| compound | symmetry | system | functional | remark | distance of the deepest anion-vacancy transition level from the closest band edge in HSE06 [eV] | HSE06 donor charge transition level below the conduction band minimum [eV] |
|---|---|---|---|---|---|---|
| orthorhombic scandium(III) telluride (Sc$_2$Te$_3$) | Fddd | Te vacancy defect | a hydrogen-like model (on r2SCAN+rVV10's band mass) | a hydrogen-like estimate | 0.04 | 0.01 |
| skippenite (Bi$_2$TeSe$_2$) | R$\bar{3}$m | Se vacancy defect | the study of a defect in HSE06 (with r2SCAN+rVV10's lattice and size correction) | - | 0.25 | 0.25 |